DFT results

PET-OMAD-S (machine-learned potential) predicts that the Ta-Be compound Ta₂Be (space group I4/mcm, #140) (remark: without LO-TO splitting) has a highest phonon wavenumber at q = 0 (without LO–TO splitting) of 566 cm-1.
mBJ predicts that cubic zirconium oxide sulfide has a calculated bandgap energy of 3.22 eV.